Compound; System; Functional; Remark; Initial-state Zn 1s binding-energy shift (relative to its element's mean in the defect-free film) [eV]; Initial-state Zn 1s binding-energy shift (relative to the same atom without the defect) [eV]
amorphous In-Ga-Zn oxide (In:Ga:Zn = 1:4:1); "Zn atom (bonded to 4 O; 2.73 Å from the defect) at an O vacancy (charge 0; the missing O was bonded to 2 Ga; nearest metals Ga at 1.7 Å, Ga at 1.7 Å, Zn at 2.7 Å, Ga at 2.9 Å and Zn at 3.1 Å)"; r2SCAN; "not checked against measurements; a learned potential made the glass; with the core hole its sign may differ"; 0.56; 0.28
amorphous In-Ga-Zn-O (In:Ga:Zn = 4:2:3); "Zn atom (bonded to 4 O; 3.52 Å from the defect) at an O vacancy with one H 2.2 Å away (charge -1; as H on metal; the missing O was bonded to 2 In and 2 Ga; the metals nearest to the vacant site are In at 1.5 Å, Zn at 1.7 Å, In at 2.3 Å, Ga at 2.8 Å and Ga at 3.7 Å)"; r2SCAN; "not checked against measurements; a learned potential made the glass; metals trap two of the electrons, and in HSE06 such forms are almost never as stable as charge +1; without the cell's charged background, about 0.2 eV higher per unit of positive charge; with the core hole its sign may differ"; 0.41; 0.07